DFT results

1. HgGe5Si2As2(001) (space group #119): r2SCAN γ_surf 0.26 J/m²